DFT results

[r²SCAN+rVV10] freestanding (101)-oriented rutile TiO2 (P42/mnm) film 6 cation layers thick, 2×1 cell, with 2 × (O replaced by 2 F) on each face per 50 Å² cell (remark: not checked against measurements): relative change in interlayer spacing from the bulk value for cation layers 1 and 2 (layer 1 at the surface, mean of the two faces) = -1.0 %, relative change in interlayer spacing from the bulk value for cation layers 2 and 3 (layer 1 at the surface, mean of the two faces) = 1.5 %, relative change in interlayer spacing from the bulk value for cation layers 3 and 4 (layer 1 at the surface, mean of the two faces) = -1.2 %
[LDA on r²SCAN geometries] indium nitride (InN) (space group P63mc), slip by 1/3[-12-10] on the (10-10) plane, slip between atomic layers 2.01 Å apart, 3% compression along the plane normal, energies as enthalpies at fixed normal stress (remark: not checked against measurements): unstable stacking fault energy γ_usf with relaxation only normal to the slip plane = 1548 mJ/m²
[r²SCAN+rVV10//rev-vdW-DF2] reaction cyclo[CH(SiH2)CHCHCHCH]* → (Cp)* + SiH2* on Si-terminated ZrSi2(021) (axes c < a < b) (remark: the same calculation in rev-vdW-DF2 missed its lab check): Ea from the adsorbed reactant = 0.78 eV
[HSE06] beta-Ga2O3 (space group C2/m), interstitial Be, in the lowest form on its migration path (remark: not checked against measurements): relaxation volume ΔV_rel of the +2 charge state, Fermi energy at the valence band edge = 3.8 Å3, relaxation volume of the defect with charge +2, electron chemical potential at the CBM = 18.7 Å3
[r²SCAN] amorphous InGaZnO4 quenched at 270 K/ps, O atom (bonded to 2 In and 1 Ga; 3.74 Å from the defect) at an O vacancy holding one H (charge +1; as H on metal; the missing O was bonded to 1 In and 3 Zn; nearest metals Zn at 1.9 Å, Zn at 2.3 Å, In at 2.6 Å, Zn at 2.9 Å and Ga at 3.2 Å) (remark: not checked against measurements; a learned potential made the glass; includes a lasting rearrangement of the glass; without the cell's charged background, about 0.2 eV higher per unit of positive charge; with the core hole its sign may differ): O 1s binding energy shift without final-state effects, relative to the O average in the defect-free film = -0.58 eV, O 1s binding energy shift without final-state effects, relative to the same atom in the absence of the defect = -0.44 eV
[r²SCAN with spin–orbit coupling] Ca2InN (space group Cmcm), r2SCAN structure, axes a < c < b: ballistic conductance per unit area across the (001) plane = 0.192 ×10¹⁵ S/m², ballistic conductance per unit area across the (100) plane = 0.324 ×10¹⁵ S/m², ballistic conductance per unit area across the (010) plane = 0.0290 ×10¹⁵ S/m², ballistic conductance per unit area across the (110) plane = 0.319 ×10¹⁵ S/m², ballistic conductance per unit area across the (101) plane = 0.296 ×10¹⁵ S/m², ballistic conductance per unit area across the (011) plane = 0.188 ×10¹⁵ S/m²
[RPBE//rev-vdW-DF2] transfer of one I atom from adsorbed cyclo[CH(SiI)CHCHCHCH] to the surface, giving cyclo[CH(Si)CHCHCHCH]*, on the silicon-terminated (10-12) facet of NbSi2 (remark: not checked against measurements): ΔrE for separately adsorbed species = -0.81 eV
[r²SCAN] hafnium oxide (HfO2) (space group Pca21), C(Hf) center: minimum C–O interatomic distance in charge state -2 = 1.30 Å, off-center distance of the C dopant, charge state -2 = 1.64 Å, minimum C–O interatomic distance in charge state -3 = 1.37 Å, off-center distance of the C dopant, charge state -3 = 1.57 Å
[r²SCAN] monoclinic zirconia, F(O)–H(i), O site (3 × Zr, 2.05–2.16 Å), q = 0 (remark: such values missed their lab check): O 1s XPS binding energy shift from the pristine host (initial-state approximation, one atom 3.0 Å away from the defect center) = 0.12 eV, O 1s XPS binding energy shift from the pristine host (initial-state approximation, one atom 3.2 Å away from the defect center) = -0.05 eV, O 1s XPS binding energy shift from the pristine host (initial-state approximation, one atom 3.4 Å away from the defect center) = 0.01 eV, initial-state O 1s core-level shift (CLS) in binding energy vs. pristine bulk, mean over 2 atoms 4.5 Å from the defect centre = 0.21 eV
[r²SCAN ΔSCF on r²SCAN+rVV10 geometries] α-cristobalite SiO2(101) slab with single (Q3) silanols at a coverage of 4.9 nm⁻², Cl atom (bonded to Zn; accepting an H bond from O; one of 2 alike) of intact adsorbed ZnCl2, coverage = 0.61/nm2 (remark: not checked against measurements): Cl 2p3/2 core-electron binding energy shift (ΔCEBE) relative to Cl bound to Zn in an isolated ZnCl2 molecule = -1.74 eV, Cl 2p3/2 binding-energy shift excluding final-state relaxation, relative to Cl bound to Zn in gaseous ZnCl2 = -0.93 eV, final-state effect on the Cl 2p3/2 core-electron binding energy shift from Cl bonded to Zn in gaseous ZnCl2 = -0.81 eV
[harmonic transition-state theory on RPBE//rev-vdW-DF2] reaction star-C4* → CCC* + C* on Ru/Si-terminated CsCl-type RuSi(110), star-C4: three bare carbon atoms around a fourth: 200 °C forward rate constant, log10(k/s⁻¹) = 0.5, 300 °C forward rate constant, log10(k/s⁻¹) = 2.8, 400 °C forward rate constant, log10(k/s⁻¹) = 4.5, log10 kb (s⁻¹ per site, unit coverages) at 300 °C = 3.0
[PBEsol on rescaled r²SCAN geometries] NiSi (space group Pnma), free-standing 0.77 nm thick (100) film, 12 atomic layers, both faces Si-terminated and cut 0.87 Å above the next Ni layer, with 5.4 O atoms/nm² adsorbed in an ordered layer on the top face, 300 K, current along [010] (remark: not checked against measurements): conductance per unit width in the ballistic limit = 6.59 G₀/nm, ballistic conductance per unit area = 0.667 ×10¹⁵ S/m², Sharvin conductance per unit area relative to the bulk value = 1.16, conductivity normalised by its bulk value at the same constant τ = 0.782, G_bal/G_bal,clean along the same crystal direction = 1.01
[rev-vdW-DF2] Ti(N(CH3)2)N adsorbed on N/Ti-terminated TiN(100): d(Ti_ads–N_surf), shortest = 1.97 Å, shortest bond between an Ti atom of the adsorbate and an Ti atom of the surface = 2.76 Å, d(N_ads–Ti_surf), shortest = 1.91 Å, maximum Ti-N bond length within the adsorbate = 2.04 Å, maximum C-N bond length within the adsorbate = 1.47 Å
[rev-vdW-DF2] the reaction Ta((CH3)3CN)(N(CH3)2)2(NH)* → Ta((CH3)3CN)(N(CH3)2)2N* + H* on N-terminated ε-TaN(10-11) (remark: this method missed its lab check): Ea from the adsorbed reactant = 0.85 eV
[r²SCAN on r²SCAN+rVV10 geometries] bare Ru(0001) surface, O atom (bonded to C, and to Ru of the surface) of intact adsorbed EtCOOH, coverage = 0.99/nm2: Bader effective charge of oxygen in the ground state = -1.20 e, net Bader charge of the core-ionized oxygen atom, core-hole charge included = -0.75 e, screening electrons gained by the adsorbate with the core hole (Bader count, which overstates charge transfer) = 0.56
[transition-state theory on r²SCAN+rVV10] amorphous Al2O3 with 7.2×10¹⁴ OH/cm², reaction [C2H3O2]* + WF6 → F* + [C2H3O2]WF5* at a full inhibitor layer of acetic acid (bound by AcOH + OH* → C2H3O2* + H2O; 5.4 per nm²), 10 Pa gas pressure, 1.11 nm² cell (remark: not checked against measurements; an unconfirmed saddle; one patch of a glass that a learned potential made; other bonds change too; the reference layer relaxed to a lower form; the slab has a lower form; with estimated vibrations): Arrhenius activation energy for reaction from the adsorbed state (400 °C) = 1.41 eV, log10 of the first-order pre-exponential factor for reaction of the adsorbed species in s⁻¹ at 400 °C = 13.3, log10 of the first-order rate constant for reaction of the adsorbed species, in s⁻¹, at 400 °C = 2.7, log10(k_rev/s⁻¹) at 400 °C = 6.6, log10 of the forward rate per site in s⁻¹ at 400 °C, ignoring the reverse reaction = -7.6
[r²SCAN+rVV10 on rescaled rev-vdW-DF2 geometries] Al in place of one Mo atom 1.4 Å below the Mo(100) surface (remark: the same calculation in rev-vdW-DF2 missed its lab check on pure metals): substitutional energy of Al at the Mo site (μ_Al and μ_Mo from the pure solids) = 0.23 eV, seg. energy (ref. like site at depth 4.6 Å, negative favors this site) = 0.39 eV
[binary-encounter-Bethe (BEB) theory on Hartree-Fock orbitals with an ωB97M-V threshold] gaseous AlMeI, name: iodo(methyl)aluminium (remark: not checked against measurements): total electron impact ionisation cross-section at 8 eV = 0.116 Å², total electron impact ionisation cross-section at 10 eV = 0.547 Å², total electron impact ionisation cross-section at 12 eV = 1.73 Å², total electron impact ionisation cross-section at 15 eV = 3.69 Å², total electron impact ionisation cross-section at 20 eV = 6.73 Å², total electron impact ionisation cross-section at 30 eV = 10.0 Å²
[HSE06+D3(BJ)] V_S near the interface of amorphous SiO2 deposited on monolayer MoS2, 1.5 Å into the monolayer MoS2 from interface 2, at a site bonded to 3 Mo, Fermi level at the VBM of monolayer MoS2, against orthorhombic S8 (remark: one site in one model; a nearby site is lower; the defect moves or rebonds away from this site; not converged with the cell's size; a broken-symmetry spin state; not checked against measurements): formation energy, charge state -1 = 4.67 eV
[HSE06 on r²SCAN geometries] Si (space group Fd-3m), cleavage through a sheet of Ti on Si sites in the (111) plane, 1.95 Ti per nm² or 1 per 4 primitive cells of the plane, neutral cell, cut between atomic planes 2.36 Å apart (remark: not checked against measurements; may depend on the slab's thickness; less certain, as the guest may lift the face's reconstruction): E_seg per Ti atom (bulk → relaxed cleavage surface, negative values weaken cohesion) = -1.77 eV, relaxed (W_sep − W_sep,pure)/W_sep,pure = -18.1 %, relaxed work of separation W_sep (both surfaces combined) = 2.51 J/m^2
[r²SCAN+rVV10] near-interface V_O at Si(001)/SiO2, interface model 2, 1.4 Å into the Si from interface 1, total charge 0, reaction: Si-Si + H2O → Si-OH + H-Si (remark: one path at one site in one model; may include a change elsewhere in the stack; not checked against measurements): activation barrier in the forward direction = 1.27 eV, reverse energy barrier = 1.33 eV, reaction energy ΔEr (EFS − EIS) = -0.07 eV
[HSE06] wurtzite aluminum nitride (space group P63mc), H(i)–N(i), lowest-energy configuration for each charge state (remark: not checked against measurements): lowest principal elastic dipole moment at charge -2 and EF = Ev (positive sign: defect expands the lattice) = 4.4 eV, median eigenvalue of Pij for q = -2 and EF = Ev (positive = lattice expansion) = 24.9 eV, largest principal value of the elastic dipole tensor in charge state -2 with the Fermi level at the VBM (positive for lattice expansion) = 25.2 eV
[HSE06-D3(BJ)//r²SCAN+rVV10] (0001) facet of LaF3, reaction La* + 3 F* + HCOOH(g) → La vacancy + LaF2(HCOO)(g) + HF(g) at a top La atom (originally bonded to 9 F), 1.33 nm² surface cell (remark: r2SCAN+rVV10 missed its lab check on which materials etch): overall ΔE per removed atom = 5.66 eV
[ωB97M-V//ωB97X-D3(BJ)] gas-phase dissociation Zr(OMe)4(CO)⁺ → Zr(OMe)4⁺ + CO (remark: not checked against measurements): ΔE_diss(0 K) = 0.49 eV
[r²SCAN] iridium oxide (IrO2) (space group P42/mnm), Cu diffusion by exchange with a vacancy, at an Ir lattice site with a paired Ir vacancy, rich limits bounded by the pure elements or by spontaneously forming vacancies, no competing compounds included (remark: this method missed its lab check; a structure wasn't relaxed in its final electronic state; diffusion in real samples may be far faster): activation energy of diffusion with equilibrium vacancies, Ir-rich = 8.52 eV, activation energy of diffusion with equilibrium vacancies, O-rich = 5.66 eV
[rev-vdW-DF2] CH2CHCH2O adsorbate on Rh(111): d(C_ads–Rh_surf), shortest = 2.16 Å, d(O_ads–Rh_surf), shortest = 2.10 Å, maximum C-H bond length within the adsorbate = 1.10 Å, maximum C-C bond length within the adsorbate = 1.51 Å, intra-adsorbate C–O bond length = 1.44 Å
[ωB97M-V//ωB97X-D3(BJ)] F loss from InF(NH2)⁺ to give In(NH2)⁺ in the gas phase (remark: not checked against measurements): ΔE_diss(0 K) = 3.30 eV
[ωB97M-V//ωB97X-D3(BJ)] the gas-phase oxidative addition RuCl2(CO)2 + NH3 → RuH(NH2)Cl2(CO)2: κ_Eck at 100 °C for the highest-lying TS = 1.7, κ_Eck at 200 °C for the highest-lying TS = 1.4, κ_Eck at 300 °C for the highest-lying TS = 1.2, κ_Eck at 400 °C for the highest-lying TS = 1.2
[r²SCAN] lutetium monosilicide (LuSi) (space group Cmcm), DFT-r2SCAN optimised structure, c0 < a0 < b0: average carrier speed at the Fermi level = 5.91 ×10⁵ m/s
[B3LYP-D4/C-PCM] the second transition state in the aqueous oxidation of the Ge-Si bond of Ge(SiH3)2(OH)-SiH3 (a cluster model of SiGe) by HO2⁻, 3 further explicit waters, etchant at 1 mol/L, multistep oxidation; at this point: Ge-Si breaks: Ge(central)–Si(leaving) bond length = 3.015 Å, imag. freq. (abs. value) = 48 cm^-1
[ωB97X-D3(BJ)] MoBr4 + SiH4 → Mo(SiH3)Br3 + HBr silylation transition state in the gas phase, triplet channel: unsigned imaginary frequency νi = 494 cm^-1, r_Mo–H (extra reactant–reactant bond) = 1.89 Å, Mo-H Mayer bond order (extra bond between the reactants) = 0.26, Hirshfeld charge of the first reactant fragment = -0.06 e, integrated spin density on the atoms of reactant 1 = 1.98
[r²SCAN] calcium disilicide (CaSi2) (space group R-3m), Ca(i) center (remark: not checked against measurements): pressure derivative of the migration enthalpy, ∂Hm/∂p, for jumps within the basal plane = 5.6 Å3, Vineyard attempt frequency in the basal plane = 66 THz, absolute value of the imaginary vibrational frequency at the transition state for diffusion within the basal plane = 0.4 THz